With HSE06, we obtain for monoclinic LaLu3N2Se2F2 [Cm] a calculated energy band gap of 2.50 eV.
Calculations on tetragonal Li2MgPbSe4 [I-4] with PBEsol yield a hole effective mass mh* harmonically averaged over directions of 0.573 mₑ, a shear modulus (VRH average) of 10.79 GPa, an isotropic Young's modulus in the Voigt–Reuss–Hill (VRH) scheme of 28.95 GPa, a single-crystal elastic constant C11 of 36.76 GPa and a single-crystal elastic constant C12 of 25.24 GPa.
Calculations on orthorhombic La2Ir2Cu [Immm] with vdW-DF-cx yield a density of states N(E) averaged over approximately EF ± 0.2 eV of 0.631 states/eV per atom.
Calculations on tetragonal ordered In0.4Ga0.2Al0.4As [I-4m2] with TPSSh yield a calculated minimum direct energy gap of 1.214 eV.
With PET-MAD-S 1.6 (machine-learned potential), we obtain for orthorhombic ordered Ba1.5Sr0.5Zn0.5Cd0.5 [Amm2] an E_f of -0.18 eV atom⁻¹.
Calculations on rhombohedral NiGeO3 [R3c] (fixed NiSnO3 cell) with r2SCAN yield a calculated energy band gap of 0.42 eV.
With r2SCAN+SOC, we obtain for orthorhombic ordered Sr0.5Ca0.5Br2 [Cmmm] an electron effective mass of 0.47 mₑ.
Calculations on cubic CaMgTl2 [Fm-3m] with MS0 yield an E_f of -0.41 eV atom⁻¹.
Calculations on tetragonal TiTa2Nb3 [P4/mmm] (+1.5% [110] uniaxial strain) with HSE06 yield a calculated energy band gap of 0.00 eV.
Calculations on Mg4Zn3HgAs4 [P1] with PBEsol yield an E_f of -0.27 eV atom⁻¹.
Calculations on tetragonal K2SeI4 [I4/mmm] with PBEsol yield a static k value of 8.7.
With r2SCAN+rVV10, we obtain for hexagonal Mg3PtAl3Ge2 [P-62m] an E_f of -0.49 eV atom⁻¹.
Calculations on monoclinic CdAl2GeSbAs3 [Cm] with HSE06 yield an E_f of -0.31 eV atom⁻¹.
With PBEsol, we obtain for tetragonal Zr2NbAuN [P4/mmm] an E_f of -0.95 eV atom⁻¹.
With HSE06, we obtain for Hf4RhZn [P4/mmm] a density of states N(E) averaged over approximately EF ± 0.2 eV of 0.442 states/eV per atom.
Calculations on monoclinic Rb2LaBiS4 [P2/m] with HSE06 yield an E_f of -1.44 eV atom⁻¹.